crystal & space group & theory & remark & formation energy [eV per atom] \\
\hline
CsYCdCl6 & P312 & vdW-DF3-opt2 & - & -2.0 \\
Sc5AlN6 & Pmmm & GGA-PBEsol & - & -1.9 \\
VCrIr3Mn3 & P-6m2 & r²SCAN & doubtful: a missing or small moment may come from starting with too little spin, or none & 0.0 \\
MgPb3Sn2Te6 & C2/m & HSE & - & -0.5 \\
Nb2S5 & C2/m & GGA-PBEsol & - & -0.6 \\
SnPt2SSe5 & P3m1 & optB88-vdW & - & -0.4 \\
AuInSe2 & P1 & r²SCAN & - & -0.4 \\
IrAlO4 & I41md & SevenNet-l3i5 (machine-learned potential) & - & -1.6 \\
CdMnP & P4/nmm & DFT-LDA & doubtful: it includes the strain energy of another functional's geometry & 0.0 \\
Cu2ZnSiO4 & C2/m & DFT-LDA & doubtful: it includes the strain energy of another functional's geometry & -1.8 \\
Hf2GaO & R3m & MACE-MPA-0 (machine-learned potential) & doubtful: it relaxed to a cell whose proportions differ from the given one's by over 8% & -1.4 \\
BaSrMgB2S6 & Cm & r²SCAN+D3(BJ) & doubtful: it includes the strain energy of another functional's geometry & -1.5 \\
ScW2Si2 & P4/mbm & PET-MAD-S 1.6 (machine-learned potential) & - & -0.3 \\
ordered LaSBr0.5I0.5 & Pmm2 & SG4 & doubtful: it includes the strain energy of another functional's geometry & -2.0 \\
InSbNAs & R3m & SCAN & doubtful: it includes the strain energy of another functional's geometry & 0.4 \\
Ag2ZnSiTe4 & I-42m & rev-vdW-DF2 & - & -0.1 \\